Simulation summary

According to transition-state theory on r2SCAN+rVV10, the reaction Hf(NEtMe)4 → HfC12H32N4(H)* (in which the surface's O-H bond parts, with what it took from the surface in brackets; Hf(NEtMe)4 = tetrakis(ethylmethylamido)hafnium) at a full inhibitor layer of acetic acid (bound by AcOH + OH* → C2H3O2* + H2O; 6.7 per nm²), less one molecule per cell, on amorphous HfO2 with 6.7 OH per nm² (1.19 nm² cell, gas at 10 Pa) (remark: not checked against measurements; crowded by its periodic images; one patch of a glass that a learned potential made; with estimated vibrations) has an Ea(from adsorbed state, 250 °C) in the Arrhenius rate law of 0.78 eV, a log10 of the frequency factor for reaction of the adsorbed molecule in s⁻¹ at 250 °C of 13.1, a decadic logarithm of the rate coefficient in s⁻¹ for reaction out of the adsorbed state at 250 °C of 5.6 and a log10 of the one-way (forward) rate per site in s⁻¹ at 250 °C, with no reverse reaction of -5.8.
At the scalar-relativistic CCSD(T) level, the C–Ta pair (neutral atoms, isolated) (ΔE = E_pair − ΣE_atom, lowest electronic state identified) (remark: not checked against measurements) shows an interatomic potential at 0.5 Å of 665.4 eV, an interatomic potential at 0.6 Å of 369.8 eV and an interatomic potential at 0.7 Å of 211.1 eV.